Cu7Ir [Fm-3m] by PET-OMat-S (machine-learned potential) -> aggregate compressional wave velocity V_P 4.729 km/s, S-wave velocity of the polycrystalline material 2.276 km/s, Θ_D (elastic) 330.2 K
KCsCl2 [R-3m] by HSE06+BSE -> electron–hole binding energy of the lowest direct excitonic state 1.609 eV, lowest bright exciton energy 2.789 eV, n_BSE(589 nm) 1.615
BaSe2S [P-42_1m], -3% strain along the [100] axis, no transverse cell relaxation by r2SCAN -> wavenumber of the lowest-lying optical phonon at the Brillouin zone centre (negative if imaginary) 67.62 cm⁻¹
AlInIr2 [P4/mmm] by MACE-MPA-0 (machine-learned potential) -> c44 83.47 GPa, Poisson's ratio ν_H in the Hill approximation 0.333, aggregate compressional wave velocity V_P 4.830 km/s, S-wave velocity of the polycrystalline material 2.416 km/s, Θ_D (elastic) 324.5 K
AlSc2SiGe [Imm2] by r2SCAN+SOC -> DOS within ~0.2 eV of E_F 0.462 states/eV per atom
Nb2C [P-3m1] by r2SCAN -> cell volume per atom 14.1 A^3/atom
RbBaHgAs [F-43m] by PBEsol -> compression modulus 28 GPa
Se4I4Br3Cl [P1] by r2SCAN+D3(BJ) -> cell volume per atom 36.9 A^3/atom
CrNb2 [I4/mcm] by WC -> DOS within ~0.2 eV of E_F 1.314 states/eV per atom
AlGa2N2As [Imm2] by r2SCAN -> cell volume per atom 14.2 A^3/atom
BeSr2As2 [Cmc2_1], with the lattice vectors of Sr2BeP2 by r2SCAN -> mean nearest-neighbor separation 2.558 Å, average first-shell bond length around the As site 2.260 Å
SrMgTe2 [R-3m] by MACE-MPA-0 (machine-learned potential) -> wavenumber of the lowest-lying optical phonon at the Brillouin zone centre (negative if imaginary) 74.28 cm⁻¹
MgBiO3 [R-3], +2% biaxial strain in the (10-10) plane by HSE06 -> wavenumber of the lowest-lying optical phonon at the Brillouin zone centre (negative if imaginary) 94.26 cm⁻¹
AlCd3ScO6 [R3m] by HSE06 -> calculated smallest valence-to-conduction band gap at the same k-point 2.182 eV, reciprocal of the direction-averaged inverse hole effective mass 3.343 mₑ
YCuSrSe3 [P2_1/m] by r2SCAN -> conduction-band effective mass 0.51 mₑ
ThLi2GeS4 [P2/m] by PBEsol -> cell volume per atom 20.1 A^3/atom
Zn2AgCuRb2Se4 [C2/m] by PBEsol -> wavenumber of the lowest-lying optical phonon at the Brillouin zone centre (negative if imaginary) 11.35 cm⁻¹, mean high-frequency relative permittivity 5.825, polarization-averaged long-wavelength refractive index 2.414
Cd3ZnS4 [P-43m] by r2SCAN -> ω_max(Γ) of the simulation cell 299.1 cm⁻¹, excess enthalpy over a mechanical mixture of F-43m ZnS and F-43m CdS 11.22 meV per atom
Ga2AuBaSi [I4mm] by HSE06 -> DOS within ~0.2 eV of E_F 0.352 states/eV per atom
Al2PtTi [P4/mmm] by r2SCAN -> calculated density 8.099 g/cc, mean nearest-neighbor separation 2.691 Å, lattice parameter along the a axis 2.908 Å, lattice parameter c 7.201 Å, avg. NN distance at the Pt site (8 neighbors) 2.647 Å
Li2ClBr [P-4m2] by r2SCAN -> lattice parameter along the a axis 4.010 Å, lattice parameter c 5.629 Å, calculated density 2.370 g/cc, mean nearest-neighbor separation 2.421 Å, shortest bond length from Br to its first coordination sphere 2.513 Å, d_max from Br to its first coordination shell 2.513 Å
NbRh2Zn [I4/mmm] by LDA (remark: doubtful: it includes the strain energy of another functional's geometry) -> formation enthalpy -0.53 eV atom⁻¹
CaGeO3 perovskite [Pnma], +0.5% uniaxial strain along [001] by PBEsol -> E_strain 0.200 meV per atom, applied uniaxial stress (σ > 0 for tension) 1.237 GPa
MgZnSi2SbP3 [P1] by HSE06 -> calculated E_gap 1.60 eV
BaMg2Au2 [I4/mmm] by PET-MAD-S 1.6 (machine-learned potential) -> c44 23.57 GPa, Poisson's ratio ν_H in the Hill approximation 0.335, aggregate compressional wave velocity V_P 3.088 km/s, S-wave velocity of the polycrystalline material 1.537 km/s, Θ_D (elastic) 175.1 K
Be4Te3Se [Amm2], under biaxial strain of +3% in the (010) plane by PET-MAD-S 1.6+D3(BJ) (machine-learned potential) -> E_strain 11.52 meV per atom, mean in-plane normal stress in the tension-positive convention 2.719 GPa
VNb5CN5 [P3m1] by PET-OMat-S (machine-learned potential) (remark: without LO-TO splitting) -> top zone-centre optical mode 680 cm⁻¹
MoLi3O3F3 [R3], at p = 6 GPa by r2SCAN+D3(BJ)-ATM -> static ε_r 8.2
CuSrTeF [P4/nmm], +1.2% axial strain in the [100] direction by CHGNet 0.3.0 (machine-learned potential) -> E_strain 0.386 meV per atom, applied uniaxial stress (σ > 0 for tension) 0.485 GPa
CuBC4N4 [P-43m], -4.5% uniaxial strain along [001], other dimensions held by HSE06 (remark: without LO-TO splitting) -> top zone-centre optical mode 2399 cm⁻¹
antiperovskite InTi3N by r2SCAN -> wavenumber of the lowest-lying optical phonon at the Brillouin zone centre (negative if imaginary) 171.6 cm⁻¹
Ga4CuIr [I422] by PET-OMat-S (machine-learned potential) -> compression modulus 111 GPa